Calculated properties

formula & symmetry & method & density of states within about 0.4 eV of the Fermi level [states/eV per atom] & spin polarisation near the Fermi level [%] & largest spin moment on one atom [μB] \\
\hline
Co2 Cu3 Ni1 Ru1 & Amm2, orthorhombic & PBEsol & 1.155 & -4.45 & 1.435 \\